atomic O adsorbed on Si-terminated MnP-type RhSi(011) (axes b < a < c) precovered with 15.2 Si per nm², surface cell area 1.58 nm² / rev-vdW-DF2 (remark: this method missed its lab check on clean surfaces) / formation energy with H2O(g) and H2(g) as reference states: -1.21 eV / ΔE_ads relative to the clean surface (positive = weaker adsorption): -1.35 eV
monoclinic HfO2 (P21/c), Sn on Hf's site next to Ta on Hf's site, charge -1 / DFT-r2SCAN / mean Bader charge per atom for 2 O atoms lying 3.1 Å from the defect center: -1.29 e / Bader charge of one Hf atom 3.2 Å from the defect center: 2.64 e / partial charge q from Bader analysis of one O atom 3.3 Å away from the defect center, the lower in signed value of 2 types there: -1.34 e / Bader charge of one O atom 3.3 Å from the defect center (higher value of the 2 types at that distance): -1.27 e / Bader charge of one O atom 3.9 Å from the defect center: -1.34 e / Bader charge of one Hf atom 3.9 Å from the defect center: 2.62 e
polar orthorhombic ZrO2 (space group Pca2_1) with 6.25% of the cations replaced by Y and 3.12% by Mo, zero stress, single Zr29Y2MoO64 SQS cell, homogeneous polarization switching with polar and spacer layers interchanged / r2SCAN+rVV10 (remark: not checked against measurements) / ferroelectric switching barrier: 30.5 meV per formula unit / total energy change on polarization reversal with the dopant configuration frozen: 1.4 meV per formula unit / Ps = ΔP/2 along the c axis: 52.7 μC/cm2
amorphous Ga-Zn oxide (Ga:Zn = 5:1), O atom (bonded to 3 Ga; 3.85 Å from the defect) at interstitial H (charge -1; as a hydroxyl; nearest metals Zn at 2.5 Å, Ga at 2.5 Å, Ga at 2.6 Å, Ga at 2.6 Å and Ga at 2.8 Å) / DFT-r2SCAN (remark: not checked against measurements; a learned potential made the glass; metals trap two of the electrons; without the cell's charged background, about 0.2 eV higher per unit of positive charge; with the core hole its sign may differ) / initial-state contribution to the O 1s binding energy shift from the average over O atoms in the defect-free film: 0.41 eV / initial-state chemical shift of the O 1s XPS binding energy from the same atom's defect-free value: -0.04 eV
amorphous oxide with a metal composition of In:Ga:Zn = 5:1:6, O atom (bonded to 2 In, 1 Ga and 1 Zn; 3.96 Å from the defect) at interstitial H (charge -1; as H on metal; nearest metals In at 1.8 Å, In at 1.9 Å, In at 2.8 Å, Ga at 3.1 Å and In at 3.5 Å) / HSE06 on r2SCAN geometries (remark: such values missed their lab check; a learned potential made the glass; usually not the lowest form at this charge; includes a lasting rearrangement of the glass) / ¹⁷O quadrupole coupling constant (C_Q): 3.77 MHz
amorphous ternary oxide containing indium and zinc in a mole ratio of 2 to 1, O atom (neighbours Zn at 2.00 Å (which has 4 O), In at 2.08 Å (3 O), In at 2.10 Å (4 O); 3.73 Å from the defect) at an O vacancy holding one H (charge 0; as H on metal; the missing O was bonded to 2 In and 2 Zn; nearest metals Zn at 1.8 Å, Zn at 2.1 Å, In at 2.5 Å, In at 2.8 Å and In at 3.1 Å) / LAK on r2SCAN geometries (remark: not checked against measurements; a learned potential made the glass; it may ionize in a larger cell; this form is never the stable one in HSE06) / isotropic hyperfine interaction constant of the ¹⁷O nucleus: -74.0 MHz / smallest-magnitude principal component of the oxygen-17 hyperfine interaction: -59.0 MHz / intermediate-magnitude principal value of the ¹⁷O hyperfine tensor: -59.0 MHz / largest-magnitude principal value of the ¹⁷O hyperfine tensor: -103 MHz
amorphous In-Ga-Zn oxide (In:Ga:Zn = 1:3:6), O atom (bonded to 5 Zn; to 4 Zn without the defect; 3.12 Å from the defect) at an O vacancy (charge 0; the missing O was bonded to 1 Ga and 2 Zn; nearest metals Zn at 1.3 Å, Ga at 1.6 Å, Ga at 2.8 Å, Zn at 2.9 Å and Zn at 3.4 Å) / HSE06 on r2SCAN geometries (remark: such values missed their lab check; a learned potential made the glass) / ¹⁷O quadrupole coupling constant (C_Q): 1.19 MHz
cleavage of the Si–N bond by aqueous HF2⁻ in the SiF3-NHBH2 cluster model of SiBN, 3 additional explicit water molecules, 1 M etchant, associative mechanism / r2SCAN-D4/SMD//B3LYP-D4 (remark: this method missed its lab check; ωB97M-V's Si-N barriers are far below those from measured etch rates) / ΔG‡ at 25 °C (maximum rise in G from the reactants or any prior minimum): 48.5 kJ mol⁻¹ / per-bond log10 TST rate (rate in s⁻¹) for 1 M etchant at T = 25 °C: 4.3
monoclinic Ga2O3, complex of a Li substitutional on Ga and a Sn substitutional on Ga (Li_Ga–Sn_Ga), charge +1, spin 1, on the Ga site with 4 O at a mean 1.84 Å and the Ga site with 6 O at a mean 2.00 Å, about Cs symmetry, nucleus: Ga with 6 O at 1.93 to 2.07 Å, 2.01 Å from the atom with the most spin, mean of 2 alike / DFT-HSE06 (remark: the isotropic part lacks core polarization) / smallest-magnitude principal value of the ⁶⁹Ga hyperfine tensor: -28.5 MHz / intermediate-magnitude principal value of the ⁶⁹Ga hyperfine tensor: -28.8 MHz / largest-magnitude principal value of the ⁶⁹Ga hyperfine tensor: -29.6 MHz
splitting of SiH(CH3)3* into SiH(CH3)2* and CH3* on the (110) face of molybdenum with preadsorbed chlorine at 8.0 × 10¹⁴ cm⁻², surface cell area 1.12 nm² / harmonic transition-state theory on optB88-vdW//rev-vdW-DF2 (remark: the same calculation in rev-vdW-DF2 missed its lab check on clean surfaces' barriers; the barrier may be too high, as the path starts above the reactants' lowest state; the layer rearranges into a higher form than its reference, and a lower one may exist; may be too fast, as any rise to the separated fragments isn't counted) / log10 of the forward rate coefficient in s⁻¹ at 200 °C: -17.0 / log10 of the forward rate coefficient in s⁻¹ at 300 °C: -12.3 / log10 of the forward rate coefficient in s⁻¹ at 400 °C: -8.9 / decadic logarithm of the reactive sticking coefficient at 300 °C in the absence of blocking by the layer: -24.1
alpha-Al2O3, Be substitutional on Al (Be_Al), charge 0, spin 1/2, about C1 symmetry, nucleus: O with 3 Al at 1.79 to 1.86 Å, 2.7 Å from the atom with the most spin / r2SCAN on HSE06 geometries / ¹⁷O NQCC: 3.49 MHz / Voronoi spin population of the atom: 0.033 electrons
wurtzite AlN alloyed with Zn and Zr at 16.7% and 16.7% of the cation sites, respectively, (0001) film under +2% biaxial strain, one quasirandom Al32Zn8Zr8N48 supercell, lowest of the unconstrained polarization-reversal paths found, 48 f.u. reversed / DFT (LDA) (remark: not checked against measurements) / ferroelectric switching barrier: 61.5 meV per formula unit